DFT results

Formula  Symmetry  Functional  ⟨V_Bader⟩(La) [Å^3]  ⟨V_Bader⟩(Pd) [Å^3]  ⟨V_Bader⟩(Bi) [Å^3]
La₅PdBi₂  Pnma, orthorhombic  r²SCAN+rVV10  27.7  33.9  42.9